DFT results

Q: What does r2SCAN with spin–orbit coupling give for triclinic Hf2ON2 in P1?
A: The spin-splitting energy ΔE (VB) is 15 meV, the spin splitting ΔCB is 0.00 meV and the spin-splitting parameter α of the conduction band is 0.07 eV Å.

Q: What does r2SCAN with spin–orbit coupling give for Li2PtCl4 in P4/mmm?
A: The spin-splitting energy ΔE (VB) is 0.00 meV, the coefficient α of the SOC-induced valence-band spin splitting is 0.00 eV Å, the spin splitting ΔCB is 0.00 meV and the spin-splitting parameter α of the conduction band is 0.00 eV Å.

Q: What does r2SCAN with spin–orbit coupling give for orthorhombic ZnTeO4 in Pbcn?
A: The spin-splitting energy ΔE (VB) is 0.00 meV, the coefficient α of the SOC-induced valence-band spin splitting is 0.00 eV Å, the spin splitting ΔCB is 0.00 meV and the spin-splitting parameter α of the conduction band is 0.00 eV Å.

Q: What does r2SCAN with spin–orbit coupling give for monoclinic VInZn2O6 in C2/c?
A: The spin-splitting energy ΔE (VB) is 0.00 meV, the coefficient α of the SOC-induced valence-band spin splitting is 0.00 eV Å, the spin splitting ΔCB is 0.00 meV and the spin-splitting parameter α of the conduction band is 0.00 eV Å.

Q: What does r2SCAN with spin–orbit coupling give for BaSeO3 in P21/c?
A: The spin-splitting energy ΔE (VB) is 0.00 meV, the coefficient α of the SOC-induced valence-band spin splitting is 0.00 eV Å, the spin splitting ΔCB is 0.00 meV and the spin-splitting parameter α of the conduction band is 0.00 eV Å.

Task: estimate the r2SCAN with spin–orbit coupling result for P4S3 in Pnma.
Answer: spin-splitting energy ΔE (VB) 0.00 meV, coefficient α of the SOC-induced valence-band spin splitting 0.00 eV Å, spin splitting ΔCB 0.00 meV and spin-splitting parameter α of the conduction band 0.00 eV Å

Task: estimate the r2SCAN with spin–orbit coupling result for monoclinic Ti2PbO6 in C2/m.
Answer: spin-splitting energy ΔE (VB) 0.00 meV, coefficient α of the SOC-induced valence-band spin splitting 0.00 eV Å, spin splitting ΔCB 0.00 meV and spin-splitting parameter α of the conduction band 0.00 eV Å

Q: What does r2SCAN with spin–orbit coupling give for C14H11Br2N3O2 in P-1?
A: The spin-splitting energy ΔE (VB) is 0.00 meV, the coefficient α of the SOC-induced valence-band spin splitting is 0.00 eV Å, the spin splitting ΔCB is 0.00 meV and the spin-splitting parameter α of the conduction band is 0.00 eV Å.

Q: What does r2SCAN with spin–orbit coupling give for triclinic C24H38N8O8 in P-1?
A: The spin-splitting energy ΔE (VB) is 0.00 meV, the coefficient α of the SOC-induced valence-band spin splitting is 0.00 eV Å, the spin splitting ΔCB is 0.00 meV and the spin-splitting parameter α of the conduction band is 0.00 eV Å.

Q: What does r2SCAN with spin–orbit coupling give for tetragonal Ca2TeF2 in I4/mmm?
A: The spin-splitting energy ΔE (VB) is 0.00 meV, the coefficient α of the SOC-induced valence-band spin splitting is 0.00 eV Å, the spin splitting ΔCB is 0.00 meV and the spin-splitting parameter α of the conduction band is 0.00 eV Å.

Task: estimate the r2SCAN with spin–orbit coupling result for rhombohedral PbMg5Li3Sb3 in R3m.
Answer: spin-splitting energy ΔE (VB) 0.00 meV and spin splitting ΔCB 0.00 meV

Task: estimate the r2SCAN with spin–orbit coupling result for triclinic C8H14ClN3O4 in P-1.
Answer: spin-splitting energy ΔE (VB) 0.00 meV, coefficient α of the SOC-induced valence-band spin splitting 0.00 eV Å, spin splitting ΔCB 0.00 meV and spin-splitting parameter α of the conduction band 0.00 eV Å